Computed values

Within PBEsol, Ca5PdGa2 (space group Fmmm) is found to have a density of states within about 0.4 eV of the Fermi level of 0.774 states/eV per atom. Within CAM-B3LYP, the neutral V(As) defect (next to 3 Cu) in Sr2AgCuAs2 (space group P-6m2) (24-site supercell) (remark: doubtful) is found to have a calculated widest gap near the Fermi level of 0.265 eV, a calculated gap between filled and empty levels of 0.000 eV, a net spin moment of the cell of 0.500 μB and a largest spin moment on one atom of 0.035 μB. In substituting for Ge in Cu2ZnGeTe4 (space group I-4) (1 in 5) was studied in r2SCAN (remark: doubtful), where its substitution energy equals -0.99 eV. Within MACE-MPA-0 (machine-learned potential), the neutral Sb(Se) defect (next to 1 Al and 2 Sb) in AlSbSe4 (space group C2/m) (36-site supercell, all Δμ = 0 relative to the elemental phases) (remark: doubtful: it includes the strain energy of another functional's geometry) is found to have a defect formation energy of -0.53 eV. A neutral Ga-on-In antisite (site 5 of 5) in In5GaNAs5 (space group P1) (24-atom cell, from the pure elements) was studied in MACE-MPA-0+D3(BJ) (machine-learned potential), where its defect formation energy equals -0.34 eV. The neutral Ba(Tl) defect (site 2 of 2) in BaSrTl2I6 (space group R3) (30-site supercell, all Δμ = 0 relative to the elemental phases) was studied in r2SCAN, where its defect formation energy equals -1.30 eV. Within SG4, a neutral Zn vacancy in Ca3Pt7Zn2 (space group C2/m) (36-atom cell) is found to have a density of states within about 0.4 eV of the Fermi level of 0.534 states/eV per atom. Within PET-MAD-S 1.6 (machine-learned potential), AgLuTe2 (space group P-3m1) is found to have a volume of 27.9 Å³/atom. The (010) surface of Cu5P2 (space group Ibam) (11.1 Å film) was studied in HSE06 (remark: doubtful: it includes the strain energy of another functional's geometry), where its surface energy equals 0.92 J/m2. Within HSE06, ZrTi3Ni4Ge4 (space group P-43m) is found to have a shear modulus (Hill average) of 93.07 GPa, a Young's modulus (Hill average) of 233.9 GPa, an energy of mixing from TiNiGe and ZrNiGe in the F-43m structure of 17.66 meV/atom, a Poisson's ratio (Hill average) of 0.256, a longitudinal speed of sound in a polycrystal of 6.404 km/s and a transverse speed of sound in a polycrystal of 3.666 km/s. The Sb(Te) defect (site 1 of 2) in Zr3SSe3Te2 (space group P3m1) (1 out of 8) was studied in MS-PBEl (remark: doubtful: it includes the strain energy of another functional's geometry), where its substitution energy equals 1.41 eV. Within r²SCAN+D3(BJ), SnNbVS6 (space group P3m1) is found to have a lattice constant a of 3.450 Å and a lattice constant c of 17.42 Å.